Computed values

Task: estimate the DFT (r2SCAN) result for an O atom (neighbours Zn at 1.90 Å (which has 3 O), Zn at 1.97 Å (4 O), Zn at 2.04 Å (5 O), In at 2.48 Å (5 O); 2.96 Å from the defect) at interstitial H (charge -1; as H on metal; nearest metals Zn at 1.7 Å, In at 1.9 Å, Zn at 2.2 Å, Zn at 3.3 Å and Zn at 3.3 Å) in amorphous phase of In-Ga-Zn-O with 5:1:6 cation stoichiometry (remark: not checked against measurements; a learned potential made the glass; usually not the lowest form at this charge; without the cell's charged background, about 0.2 eV higher per unit of positive charge; with the core hole its sign may differ).
Answer: O 1s BE shift (initial state only) vs. mean O BE of the defect-free film -0.18 eV and initial-state O 1s core-level shift (CLS) from the same atom's binding energy in the pristine structure -0.72 eV

Q: What does DFT (r2SCAN) give for an O atom (of a hydroxyl; neighbours Ga at 1.86 Å (which has 4 O), In at 2.11 Å (6 O); H at 1.001 Å; 1.0 Å from the defect) at interstitial H (charge -1; as a hydroxyl; nearest metals Ga at 2.2 Å, Ga at 2.3 Å, In at 2.7 Å, Ga at 3.3 Å and Ga at 3.6 Å) in indium gallium oxide (amorphous, 1 In per 5 Ga) (remark: not checked against measurements; a learned potential made the glass; the structure isn't a minimum in HSE06; it may ionize in a larger cell; metals trap two of the electrons, and in HSE06 such forms are almost never as stable as charge +1; without the cell's charged background, about 0.2 eV higher per unit of positive charge; with the core hole its sign may differ)?
A: The O 1s BE shift (initial state only) vs. mean O BE of the defect-free film is 0.34 eV and the initial-state O 1s core-level shift (CLS) from the same atom's binding energy in the pristine structure is 0.12 eV.

Task: estimate the DFT (r2SCAN) result for an O atom (neighbours Ga at 1.85 Å (which has 4 O), Ga at 1.91 Å (3 O), Zn at 1.94 Å (4 O); 3.21 Å from the defect) at an O vacancy (charge 0; the missing O was bonded to 3 Ga; nearest metals Ga at 1.4 Å, Ga at 1.7 Å, Ga at 2.4 Å, Zn at 3.4 Å and Zn at 3.7 Å) in amorphous Ga-Zn oxide (Ga:Zn = 1:2) (remark: not checked against measurements; a learned potential made the glass; includes a lasting rearrangement of the glass; with the core hole its sign may differ).
Answer: O 1s BE shift (initial state only) vs. mean O BE of the defect-free film 0.01 eV and initial-state O 1s core-level shift (CLS) from the same atom's binding energy in the pristine structure -0.52 eV

Q: What does DFT (r2SCAN) give for an O atom (bonded to 3 In and 1 Zn; 3.07 Å from the defect) at an O vacancy holding one H (charge +1; as H on metal; the missing O was bonded to 1 In and 2 Zn; nearest metals Zn at 1.9 Å, In at 1.9 Å, Zn at 2.4 Å, In at 3.4 Å and In at 3.5 Å) in indium zinc oxide (amorphous, 2 In per 1 Zn) (remark: not checked against measurements; a learned potential made the glass; without the cell's charged background, about 0.2 eV higher per unit of positive charge; with the core hole its sign may differ)?
A: The O 1s BE shift (initial state only) vs. mean O BE of the defect-free film is 0.16 eV and the initial-state O 1s core-level shift (CLS) from the same atom's binding energy in the pristine structure is -0.07 eV.

Task: estimate the DFT (r2SCAN) result for an O atom (neighbours Ga at 1.80 Å (which has 4 O), Ga at 1.81 Å (4 O), Ga at 2.03 Å (6 O)) in amorphous phase of In-Ga-Zn-O with 1:4:1 cation stoichiometry (melt-quench model no. 6, without defects) (remark: not checked against measurements; a learned potential made the glass).
Answer: O 1s BE shift (initial state only) vs. mean O BE of the defect-free film -0.32 eV

Task: estimate the DFT (r2SCAN) result for an O atom (bonded to 1 In and 2 Zn; to 2 In and 2 Zn without the defect; 3.00 Å from the defect) at an O vacancy (charge +2; the missing O was bonded to 1 In and 2 Zn; nearest metals Zn at 2.0 Å, Zn at 2.1 Å, In at 2.2 Å, Zn at 3.4 Å and Zn at 3.6 Å) in indium zinc oxide (amorphous, 1 In per 1 Zn) (remark: not checked against measurements; a learned potential made the glass; without the cell's charged background, about 0.2 eV higher per unit of positive charge; with the core hole its sign may differ).
Answer: O 1s BE shift (initial state only) vs. mean O BE of the defect-free film -0.22 eV and initial-state O 1s core-level shift (CLS) from the same atom's binding energy in the pristine structure -0.27 eV

Q: What does DFT (r2SCAN) give for an O atom (bonded to 1 In, 2 Ga and 1 Zn; 3.61 Å from the defect) at interstitial H (charge -1; as a hydroxyl; nearest metals In at 2.3 Å, Ga at 2.5 Å, Ga at 2.6 Å, Ga at 2.7 Å and Zn at 3.0 Å) in amorphous phase of In-Ga-Zn-O with 2:3:1 cation stoichiometry (remark: not checked against measurements; a learned potential made the glass; metals trap two of the electrons, and in HSE06 such forms are almost never as stable as charge +1; includes a lasting rearrangement of the glass; without the cell's charged background, about 0.2 eV higher per unit of positive charge; with the core hole its sign may differ)?
A: The O 1s BE shift (initial state only) vs. mean O BE of the defect-free film is -0.72 eV and the initial-state O 1s core-level shift (CLS) from the same atom's binding energy in the pristine structure is -0.10 eV.

Q: What does DFT (r2SCAN) give for an O atom (bonded to 4 Zn; 3.49 Å from the defect) at interstitial H (charge -1; as a hydroxyl; nearest metals Zn at 2.4 Å, Zn at 2.6 Å, Zn at 2.7 Å, Zn at 2.9 Å and Zn at 3.0 Å) in indium zinc oxide (amorphous, 1 In per 5 Zn) (remark: not checked against measurements; a learned potential made the glass; it may ionize in a larger cell; metals trap two of the electrons, and in HSE06 such forms are almost never as stable as charge +1; without the cell's charged background, about 0.2 eV higher per unit of positive charge; with the core hole its sign may differ)?
A: The O 1s BE shift (initial state only) vs. mean O BE of the defect-free film is 0.24 eV and the initial-state O 1s core-level shift (CLS) from the same atom's binding energy in the pristine structure is 0.08 eV.